First-principles data

At the PET-OMat-S (machine-learned potential) level, K6O2S [P-31m] (under an applied pressure of 3 GPa) shows a lowest zone-center optical phonon frequency (negative if imaginary) of -43.04 cm⁻¹.

When Bi2Sn2O7 (phase not stated) is measured, the optical gap is 2.79 eV (powder, direct-transition Tauc plot, UV-vis diffuse reflectance). At the hybrid DFT (HSE06) level, Bi2Sn2O7 [C2/m] shows a computed bandgap energy of 2.81 eV.

According to DFT (r2SCAN), A15 Mo3Sn ((110) in-plane biaxial strain of -0.8%) has a lowest zone-center optical phonon frequency (negative if imaginary) of 105.4 cm⁻¹.

At the DFT-PBEsol level, MgZn5S2Se2Te2 [P1] shows a cell volume per atom of 23.6 Å^3/atom.